1. Al3Zr4 (P6/mmm), Cl in an interstitial position: LAK + defect scattering theory (remark: not checked against measurements; a host atom left its site as it relaxed) direction-averaged residual resistivity per atomic percent in the dilute limit 33.5 μΩ cm per at.%
2. RuSi (Pm-3m), interstitial Ru: r2SCAN + defect scattering theory (remark: not checked against measurements; a host atom left its site as it relaxed) residual resistivity per atomic percent in the dilute limit 42.0 μΩ cm per at.%
3. CuAl (C2/m), interstitial H, cell with β = 125°: PBEsol + defect scattering theory (remark: not checked against measurements) direction-averaged residual resistivity per atomic percent in the dilute limit 2.15 μΩ cm per at.%
4. niobium trialuminide (Al3Nb) (I4/mmm), Si-on-Al substitution, Al on 2b sites, Al3Ti prototype (D0_22): r2SCAN + defect scattering theory (remark: not checked against measurements; only the initial slope, as a whole at.% may add far less; may not be converged with the cell's size) direction-averaged residual resistivity per atomic percent in the dilute limit 14.3 μΩ cm per at.%, specific residual resistivity along the a axis (dilute limit) 15.1 μΩ cm per at.%, dilute-limit defect resistivity per at.% for current along c 12.7 μΩ cm per at.%